Computed values

According to HSE06, a neutral Se-site vacancy (V_{Se}) (site 4 of 6) in Cd₅ZnSe₆ (P1) (24-atom cell, from the pure elements) has a defect formation enthalpy ΔH_f of 3.16 eV. At the r2SCAN+SOC level, a neutral Sb-site vacancy (V_{Sb}) (next to 10 Ti) in Ti₁₀PdSb₅ (C2) (32-atom cell, from the pure elements) (remark: doubtful: it includes the strain energy of another functional's geometry) shows a defect formation enthalpy ΔH_f of 4.27 eV.